- HCl on the (101) surface of α-cristobalite SiO<sub>2</sub> carrying 4.9 F atoms per nm², molecularly adsorbed at 0.61 per nm²: HSE06-D3//r2SCAN+rVV10 (remark: not checked against measurements) electronic adsorption energy ΔE<sub>ads</sub>, exothermic negative -0.22 eV
- SiMe3F adsorbed on bare α-Al2O3(0001), molecularly adsorbed at 0.73 per nm²: ωB97M-V//r2SCAN+rVV10 (remark: not checked against measurements; at best metastable, as a reacted form is lower in r2SCAN+rVV10) electronic adsorption energy ΔE<sub>ads</sub>, exothermic negative -1.42 eV